DFT results

bare TiN(100) versus amorphous SiO2 with 4.1 OH per nm², initial uptake of dicarbonyl(cyclopentadienyl)(ethyl)ruthenium with no inhibitor, precursor at 10 Pa by transition-state theory on rev-vdW-DF2//r2SCAN+rVV10 (no better than guessing on published processes) (remark: this method missed its lab check on sticking probabilities; first steps on ideal surfaces, not a film's selectivity; one patch of a glass that a learned potential made; the slab has a lower form; this approach missed its lab check on selectivity; uptake on SiO2 is rough; uptake on TiN(100) may be too high) -> base-10 logarithm of the TiN(100)-to-SiO2 uptake rate ratio at 350 °C 1.7